methylated a-SiO$_2$ (SiOCH model) with 2.8 Si-CH$_3$ and 1.4 OH per nm², reaction O-H* + AlHMe2 → O-AlMe2* + H2 (AlHMe2 = hydridodimethylaluminium), 10 Pa gas pressure, 1.45 nm² cell by transition-state theory on HSE06-D3(BJ)//r²SCAN+rVV10 (remark: r2SCAN+rVV10 missed its lab check on sticking probabilities; one patch of a glass that a learned potential made; the slab may have a lower form) -> E$_a$(from adsorbed state, 250 °C) in the Arrhenius rate law 0.31 eV, decadic logarithm of the rate coefficient in s⁻¹ for reaction out of the adsorbed state at 250 °C 9.8, log k$_b$ (base 10, backward reaction, s⁻¹) at 250 °C -0.3, log10 of the reaction probability at 250 °C 0.0